According to rev-vdW-DF2 on r2SCAN+rVV10 geometries, the reaction Si-CH3 + HBr → Si-Br + CH4 of one molecule with one Si-CH3 bond in amorphous SiC:H dielectric whose H atomic fraction is 42% (represented by Si40C44H60) (at one 1.89 Å bond picked as typical, with the attacked Si bonded to 4 C, and the leaving C to 3 H and 1 Si at angles of 111°, 111° and 112° to the bond) (remark: not checked against measurements; the glass is a bond-switching model) has an energy of the molecule beside the bond before it reacts (relative to the free gas and the empty glass) of 0.85 eV. At the r2SCAN on r2SCAN+rVV10 geometries level, the reaction Hf-O + NH3 → Hf-NH2 + H-O of one molecule with one Hf-O bond in amorphous Hf2Si2O5N2 (at one 1.96 Å bond picked for a low product, with the attacked Hf bonded to 6 O, and the leaving O to 2 Hf at an angle of 147° to the bond) (remark: not checked against measurements; a learned potential made the glass; other bonds change too; the search is unsure in glasses with a metal) shows an energy of the molecule beside the bond before it reacts (relative to the free gas and the empty glass) of -1.14 eV. According to r2SCAN on r2SCAN+rVV10 geometries, the reaction In-O + NH3 → In-NH2 + H-O of one molecule with one In-O bond in amorphous phase of In2O3 (at one 2.24 Å bond picked as typical, with the attacked In bonded to 6 O, and the leaving O to 4 In at angles of 99°, 100° and 103° to the bond) (remark: not checked against measurements; a learned potential made the glass; other bonds change too; the search is unsure in glasses with a metal; includes a lasting rearrangement of the glass) has an energy of the molecule beside the bond before it reacts (relative to the free gas and the empty glass) of 2.28 eV. At the PBE0-D3(BJ) on r2SCAN+rVV10 geometries level, the reaction Si-O + H2S → Si-SH + H-O of one molecule with one Si-O bond in hydrogen-free a-SiOC containing 9 at.% carbon (Si42C10O64 cell) (at one 1.68 Å bond picked for a low transition state, with the attacked Si bonded to 3 O and 1 C, and the leaving O to 2 Si at an angle of 125° to the bond) (remark: not checked against measurements; the glass is a bond-switching model) shows an energy of the molecule beside the bond before it reacts (relative to the free gas and the empty glass) of -0.53 eV. At the PBE0-D3(BJ) on r2SCAN+rVV10 geometries level, the reaction P-O + H2S → P-SH + H-O of one molecule with one P-O bond in PSG with a 1:8 P:Si atomic ratio (modeled as Si32P4O74) (at one 1.56 Å bond picked as typical, with the attacked P bonded to 4 O, and the leaving O to 1 P and 1 Si at an angle of 153° to the bond) (remark: not checked against measurements; the glass is a bond-switching model) shows an energy of the molecule beside the bond before it reacts (relative to the free gas and the empty glass) of 0.27 eV. According to r2SCAN+rVV10, the reaction Si-Si + HCl → Si-Cl + H-Si of one molecule with one Si-Si bond in hydrogenated amorphous silicon (a-Si:H) containing 10% hydrogen (H12Si108 supercell) (at one 2.29 Å bond picked for a low transition state, with the attacked Si bonded to 4 Si, and the leaving Si to 4 Si at angles of 62°, 111° and 138° to the bond) (remark: not checked against measurements; a learned potential made the glass; some cells of the glass have a lower form) has an energy of the molecule beside the bond before it reacts (relative to the free gas and the empty glass) of -0.17 eV. At the r2SCAN on r2SCAN+rVV10 geometries level, the reaction Si-OH + HBr → Si-Br + H2O of one molecule with one Si-OH bond in Si36O75H6 model of amorphous SiO2 with a 1:6 OH-to-Si ratio (at one 1.62 Å bond picked for a low product, with the attacked Si bonded to 4 O, and the leaving O to 1 H and 1 Si at an angle of 118° to the bond) (remark: not checked against measurements; the glass is a bond-switching model) shows an energy of the molecule beside the bond before it reacts (relative to the free gas and the empty glass) of -0.26 eV. According to r2SCAN on r2SCAN+rVV10 geometries, the reaction Si-Si + NH3 → Si-NH2 + H-Si of one molecule with one Si-Si bond in amorphous hydrogenated silicon-rich nitride (SiN:H) with 13 atomic percent hydrogen (simulation cell Si52N56H16) (at one 2.6 Å bond picked for a low transition state, with the attacked Si bonded to 2 N and 2 Si, and the leaving Si to 1 N and 3 Si at angles of 109°, 112° and 126° to the bond) (remark: not checked against measurements; the glass is a bond-switching model) has an energy of the molecule beside the bond before it reacts (relative to the free gas and the empty glass) of -0.33 eV.